Calculated properties

We ran PBEsol on Ag2TaNbO6 (space group R3) ((0001) biaxial strain, ε = +2%) and found that its unit-cell parameter a is 5.585 Å, its c-axis length is 13.53 Å, its density is 7.982 g/cc, its average nearest-neighbour interatomic distance is 2.032 Å, its shortest center-to-vertex distance in the Ta coordination polyhedron is 1.937 Å and its longest Ta bond length in the first coordination shell is 2.074 Å. We ran PBE on K2TaNbO6 (space group P4/mmm) and found that its unit-cell parameter a is 4.025 Å, its c-axis length is 8.051 Å, its density is 5.703 g/cc and its average nearest-neighbour interatomic distance is 2.178 Å. We ran PBE on zincite (zinc oxide) ((11-20) biaxial strain, ε = -3%) and found that its unit-cell parameter a is 3.242 Å, its c-axis length is 5.147 Å, its density is 5.594 g/cc, its average nearest-neighbour interatomic distance is 1.989 Å, its shortest center-to-vertex distance in the Zn coordination polyhedron is 1.989 Å and its longest Zn bond length in the first coordination shell is 1.996 Å. In experiments on unstrained ZnO (hexagonal (6mm), P63mc), the density is 5.68 g/cm³ (single crystal). In experiments on unstrained ZnO (wurtzite, P63mc), a = 3.249, c = 5.205 Å (synthetic). When rutile-type iridium oxide ((110) biaxial strain, ε = +1%) is calculated with r²SCAN, the unit-cell parameter a is 4.518 Å, the c-axis length is 3.210 Å, the density is 11.37 g/cc, the average nearest-neighbour interatomic distance is 1.977 Å, the shortest center-to-vertex distance in the Ir coordination polyhedron is 1.963 Å and the longest Ir bond length in the first coordination shell is 2.021 Å. Experimentally, unstrained IrO2 (P42/mnm) has a density of 11.7 g/cm³. Experimentally, unstrained IrO2 (rutile, P42/mnm) has a = 4.49, c = 3.14 Å. We ran PBEsol on GdZn2 (space group P6/mmm) (external pressure of 3 GPa) and found that its unit-cell parameter a is 4.407 Å, its c-axis length is 3.352 Å, its density is 8.483 g/cc, its average nearest-neighbour interatomic distance is 2.712 Å and its avg. NN distance at the Gd site (14 neighbors) is 3.090 Å. When hexagonal rhenium diboride (uniaxially strained by +2% along [1-100]) is calculated with PBEsol, the unit-cell parameter a is 2.936 Å, the c-axis length is 7.449 Å, the density is 12.57 g/cc, the average nearest-neighbour interatomic distance is 1.960 Å, the shortest center-to-vertex distance in the Re coordination polyhedron is 2.223 Å and the longest Re bond length in the first coordination shell is 2.265 Å. Experimentally, unstrained ReB2 (hexagonal, P63/mmc) has a = 2.9, c = 7.478 Å (powder) and a density of 12.68 g/cm³ (theoretical density). When Cd2Sn2S3Te (space group Pmmm) is calculated with r²SCAN, the unit-cell parameter a is 4.059 Å, the length of lattice vector b is 5.880 Å, the c-axis length is 8.138 Å, the density is 5.865 g/cc and the average nearest-neighbour interatomic distance is 2.833 Å. We ran PBE+D3(BJ) on Mo2Re2S7Se (space group P3m1) and found that its unit-cell parameter a is 3.146 Å, its c-axis length is 24.20 Å, its density is 6.945 g/cc and its average nearest-neighbour interatomic distance is 2.405 Å. When Zr2TiN3 (space group Immm) is calculated with PBEsol, the unit-cell parameter a is 3.148 Å, the length of lattice vector b is 4.464 Å, the c-axis length is 9.434 Å, the density is 6.821 g/cc and the average nearest-neighbour interatomic distance is 2.198 Å. When Ag5InAsO6 (space group P312) ((0001) biaxial strain, ε = +1.5%) is calculated with PBEsol, the unit-cell parameter a is 5.649 Å, the c-axis length is 6.311 Å, the density is 7.856 g/cc, the average nearest-neighbour interatomic distance is 2.059 Å, the shortest center-to-vertex distance in the In coordination polyhedron is 2.203 Å and the longest In bond length in the first coordination shell is 2.203 Å. When K3CrF7 (space group P4/mbm) (no spin) is calculated with PBE, the unit-cell parameter a is 7.976 Å, the c-axis length is 5.692 Å, the density is 2.772 g/cc and the average nearest-neighbour interatomic distance is 2.176 Å. When Sn2Si4C5Ge (space group P3m1) is calculated with PBE, the unit-cell parameter a is 3.380 Å, the c-axis length is 17.00 Å, the density is 4.762 g/cc, the average nearest-neighbour interatomic distance is 1.988 Å, the shortest center-to-vertex distance in the Si coordination polyhedron is 1.884 Å and the longest Si bond length in the first coordination shell is 2.039 Å. When HfAgGa2 (space group P4/mmm) (-1.5% biaxial strain in the (001) plane) is calculated with r²SCAN, the unit-cell parameter a is 4.113 Å, the c-axis length is 3.974 Å, the density is 10.52 g/cc, the average nearest-neighbour interatomic distance is 2.860 Å, the shortest center-to-vertex distance in the Hf coordination polyhedron is 2.860 Å and the longest Hf bond length in the first coordination shell is 2.908 Å. When SnSi2Ge3 (space group P3m1) ((0001) biaxial strain, ε = +3%) is calculated with PBEsol, the unit-cell parameter a is 4.170 Å, the c-axis length is 9.839 Å, the density is 4.403 g/cc, the average nearest-neighbour interatomic distance is 2.451 Å, the shortest center-to-vertex distance in the Ge coordination polyhedron is 2.392 Å and the longest Ge bond length in the first coordination shell is 2.649 Å. When Ag2CuSn (space group P21/m) (+1.5% biaxial strain in the (100) plane) is calculated with LDA, the unit-cell parameter a is 4.749 Å, the length of lattice vector b is 4.554 Å, the c-axis length is 6.073 Å, the density is 10.06 g/cc, the average nearest-neighbour interatomic distance is 2.707 Å and the shortest center-to-vertex distance in the Ag coordination polyhedron is 2.671 Å. When InGaS3 (space group C2/m) ((100) biaxial strain, ε = +1%) is calculated with PBE, the unit-cell parameter a is 16.55 Å, the length of lattice vector b is 3.836 Å, the c-axis length is 7.293 Å, the density is 4.119 g/cc, the average nearest-neighbour interatomic distance is 2.369 Å and the shortest center-to-vertex distance in the Ga coordination polyhedron is 2.298 Å.